DFT results

compound, symmetry, case, functional, remark, formation energy from the elements [eV atom⁻¹]
CsLaSTe, R3m, -, HSE06, -, -1.9
Y2BiO2, #139, -, WC, doubtful: it includes the strain energy of another functional's geometry, -2.8
ZrNb3Fe, R3m, -, PET-OMat-S (machine-learned potential), -, 0.1
C16H48Ge4In2P2, P-1, -, r²SCAN+D3(BJ), -, -0.2
MgCdPt3Si, #160, -, PBEsol, -, -0.7
Co2PdPtFe8, C2/m, -, MACE-MPA-0 (machine-learned potential), -, 0.0
NiMo, Pm-3m, -, PBEsol, -, 0.3
BaMn2Si2, #139, -, HSE06, doubtful: it relaxed to a cell whose proportions differ from the given one's by over 8%, -0.4
MgScAl6, #123, -, PBEsol, -, -0.2
Fe2Ir5, #71, -, MACE-MPA-0 (machine-learned potential), not the ground state, 0.0
ordered Mg0.25Hg0.75Se0.25Te0.75, #156, -, r2SCAN, -, -0.4
ordered Cd2SnS1.5Se1.5, #8, -, r2SCAN, -, -0.6
YPt2Ni, #123, -, PET-OMat-S (machine-learned potential), -, -0.8
BaEuCu2Se2F2, P4mm, -, PBEsol, -, -2.0
GeF2O3S2, #152, -, r²SCAN+D3(BJ), -, -1.2
ordered La2Ni3PtSi0.5Ge3.5, #121, -, r2SCAN, -, -0.8
InGa4Al2P7, #160, -, LDA, doubtful: it includes the strain energy of another functional's geometry, -0.4
CaPdBN, #129, -, LDA, doubtful: it includes the strain energy of another functional's geometry, -1.1
ordered YCuSe0.75S0.25Te, #6, -, HSE06, -, -1.3
WIr2Co, #40, -, LDA, -, -0.3
KVN2, #227, -, LDA, -, -1.0
ordered AlP0.625As0.375, #38, "ordered, space group Amm2, 54% unlike pairs", MACE-MPA-0 (machine-learned potential), -, -0.6
TiRh2Al, #225, -, LDA, -, -1.0
CeRu4Sb12, Im-3, -, WC, doubtful: it includes the strain energy of another functional's geometry, -0.4
Nb2Al, #139, -, LDA, doubtful: it includes the strain energy of another functional's geometry, -0.1
Ti2ZrSe5Te, P3m1, -, r²SCAN+rVV10, -, -1.3
Zr8Cr, I4/mmm, -, BEEF-vdW, doubtful: it includes the strain energy of another functional's geometry, 0.1
Rb3NbSe3Te, #9, -, r2SCAN, -, -1.2
Ba2AuO2I, #166, -, LDA, -, -2.2
ordered PbGe0.25Si1.75, #156, -, optPBE-vdW, doubtful: it includes the strain energy of another functional's geometry, 0.3
V2MoNi, #123, -, r2SCAN, -, -0.1
PbBiPO6, #149, -, r2SCAN, -, -1.4